According to GGA-PBEsol, Fe3Cr in Pm-3m, cubic (remark: doubtful) has a density of states within about 0.2 eV of the Fermi level of 1.005 states/eV per atom, a mean Fermi velocity of 3.352 10⁵ m/s, a spin polarisation near the Fermi level of -41.85 %, a shear modulus (Hill average) of 150.3 GPa, a Young's modulus (Hill average) of 369.6 GPa and an elastic constant C11 of 354.1 GPa. At the GGA-PBEsol level, Al3RhMg2 in R-3m, rhombohedral (at 10 GPa) shows a density of states within about 0.2 eV of the Fermi level of 0.300 states/eV per atom, a shear modulus (Hill average) of 81.75 GPa, a Young's modulus (Hill average) of 204.8 GPa, an elastic constant C11 of 233.2 GPa, an elastic constant C12 of 79.47 GPa and an elastic constant C13 of 82.58 GPa. At the LAK level, Ag3Ni2Y3 in P-62m, hexagonal (remark: doubtful: the average over energy may be far from the value at the Fermi level itself, and can even change the other way) shows a density of states within about 0.2 eV of the Fermi level of 0.683 states/eV per atom. At the WC level, Sn2SeTe in P4/mmm, tetragonal (on the lattice of Ge2SeTe) shows a density of states within about 0.2 eV of the Fermi level of 0.149 states/eV per atom. At the LAK level, TaHf2S2Se4 in P3m1, trigonal shows a density of states within about 0.2 eV of the Fermi level of 0.293 states/eV per atom. According to LDA, In2AuAg3Ba3 in Cm, monoclinic (+1% biaxial strain in the (100) plane, other dimensions held) has a density of states within about 0.2 eV of the Fermi level of 0.641 states/eV per atom. According to GGA-PBEsol, V2LaRbO6 in Fm-3m, cubic has a density of states within about 0.2 eV of the Fermi level of 0.327 states/eV per atom. At the r²SCAN level, MoTi3Si4 in Pmmm, orthorhombic (-3% biaxial strain in the (001) plane) shows a density of states within about 0.2 eV of the Fermi level of 0.536 states/eV per atom, an energy relative to the unstrained cell of 14.75 meV/atom and a mean in-plane stress, positive in tension of -5.280 GPa. At the r2SCAN+D3(BJ) level, CuCa3N2O in P4/mmm, tetragonal (+1% uniaxial strain along [001]) shows a density of states within about 0.2 eV of the Fermi level of 0.532 states/eV per atom, an energy relative to the unstrained cell of 1.027 meV/atom and a uniaxial stress, positive in tension of 2.223 GPa. At the LDA level, AlMnRuZr in F-43m, cubic shows a density of states within about 0.2 eV of the Fermi level of 1.089 states/eV per atom, a mean Fermi velocity of 1.882 10⁵ m/s, a spin polarisation near the Fermi level of -82.80 % and a largest spin moment on one atom of 1.700 μB. According to WC, OsTiSr2O6 in Fm-3m, cubic has a density of states within about 0.2 eV of the Fermi level of 0.489 states/eV per atom. According to GGA-PBEsol, In5AgNi3 in I-4m2, tetragonal has a density of states within about 0.2 eV of the Fermi level of 0.499 states/eV per atom. At the r²SCAN level, YGe2 in I4_1/amd, tetragonal (-1% biaxial strain in the (001) plane) shows a density of states within about 0.2 eV of the Fermi level of 0.331 states/eV per atom, an energy relative to the unstrained cell of 2.175 meV/atom and a mean in-plane stress, positive in tension of -1.633 GPa. According to HLE17, SnIn2Au2 in P3m1, trigonal has a density of states within about 0.2 eV of the Fermi level of 0.409 states/eV per atom. According to r²SCAN, Pd2Ni3Co3 in Pmmm, orthorhombic has a density of states within about 0.2 eV of the Fermi level of 0.810 states/eV per atom, a spin polarisation near the Fermi level of -67.40 % and a largest spin moment on one atom of 2.056 μB. At the r2SCAN+rVV10 level, GaCu2PtSc4 in R-3m, rhombohedral shows a density of states within about 0.2 eV of the Fermi level of 0.646 states/eV per atom. According to GGA-PBEsol, Mn2GdSi2 in I4/mmm, tetragonal (+1.6% biaxial strain in the (001) plane, other dimensions held) has a density of states within about 0.2 eV of the Fermi level of 0.575 states/eV per atom, a spin polarisation near the Fermi level of -17.88 %, a largest spin moment on one atom of 6.767 μB, an energy relative to the unstrained cell of 7.434 meV/atom and a mean in-plane stress, positive in tension of 4.754 GPa. According to HSE, hexagonal WC (+2.4% uniaxial strain along [1-100]) has a density of states within about 0.2 eV of the Fermi level of 0.098 states/eV per atom, an energy relative to the unstrained cell of 12.50 meV/atom and a uniaxial stress, positive in tension of 16.24 GPa. At the HSE level, AuNi2Mn2 in P4/mbm, tetragonal (on the lattice of Ti2Ni2Au) shows a density of states within about 0.2 eV of the Fermi level of 0.366 states/eV per atom, a spin polarisation near the Fermi level of -35.66 % and a largest spin moment on one atom of 4.115 μB. According to LDA (VWN), TiHfAsSb in P6_3mc, hexagonal has a density of states within about 0.2 eV of the Fermi level of 0.708 states/eV per atom. At the r2SCAN+D3(BJ) level, TiOCl in Pmmn, orthorhombic (-2.25% uniaxial strain along [010], other dimensions held) (remark: doubtful: the average over energy may be far from the value at the Fermi level itself, and can even change the other way) shows a density of states within about 0.2 eV of the Fermi level of 0.501 states/eV per atom. According to HSE, Mn2NbTe6 in C2/m, monoclinic has a density of states within about 0.2 eV of the Fermi level of 0.439 states/eV per atom, a spin polarisation near the Fermi level of 33.99 % and a largest spin moment on one atom of 3.939 μB. At the r²SCAN level, Ti4Pt2Si3Ge in Amm2 shows a density of states within about 0.2 eV of the Fermi level of 0.575 states/eV per atom. According to LDA, MnMg6As2 in P-62m, hexagonal (-0.75% uniaxial strain along [0001]) has a density of states within about 0.2 eV of the Fermi level of 0.663 states/eV per atom, a spin polarisation near the Fermi level of -49.11 % and a largest spin moment on one atom of 3.231 μB. At the LDA level, Ge6SiC in P3m1, trigonal shows a density of states within about 0.2 eV of the Fermi level of 0.092 states/eV per atom. According to HSE, AuNi2Te6 in P-31m, trigonal has a density of states within about 0.2 eV of the Fermi level of 0.450 states/eV per atom. According to GGA-PBEsol, Pd3Co5 in Pmm2, orthorhombic has a density of states within about 0.2 eV of the Fermi level of 1.045 states/eV per atom, a spin polarisation near the Fermi level of -73.05 % and a largest spin moment on one atom of 1.845 μB. At the mBEEF level, Al2Ga3V3 in Pmmm, orthorhombic shows a density of states within about 0.2 eV of the Fermi level of 0.653 states/eV per atom. According to HLE17, Pd2SrSi2 in P4/nmm, tetragonal has a density of states within about 0.2 eV of the Fermi level of 0.453 states/eV per atom. According to PBEsol+SOC, CoLaGe in P4/nmm, tetragonal (-1.5% biaxial strain in the (001) plane) has a density of states within about 0.2 eV of the Fermi level of 0.568 states/eV per atom, a largest spin moment on one atom of 0.380 μB and a largest orbital moment on one atom, in size of 0.016 μB. According to optPBE-vdW, ScCo2Ga4 in R-3m (on the lattice of ScIr2Ga4) has a density of states within about 0.2 eV of the Fermi level of 0.754 states/eV per atom. According to r2SCAN-L, In2Se in P6_3/mmc, hexagonal has a density of states within about 0.2 eV of the Fermi level of 0.302 states/eV per atom.